* Ni2Al3 [P-3m1], Ru migration by the vacancy mechanism, on Ni's site, paired with a vacancy of Ni: r²SCAN magnetic moment of Ru at the transition state 0 Bohr magnetons, saddle-point relaxation volume 7.9 Å3, shortest Ru–Al separation in the transition-state geometry 2.46 Å, shortest Ru–Ni separation in the transition-state geometry 2.74 Å
* beta-Si3N4, Pd_Si center, charge 0, spin 1, about C1 symmetry, nucleus: N with 2 Si at 1.72 to 1.73 Å and 1 Pd at 1.98 Å, 1.98 Å from the atom with the most spin: PBEsol on HSE06 geometries (remark: the ground state is unsure; the sign means little, as η is near 1) C_Q(¹⁴N) 2.94 MHz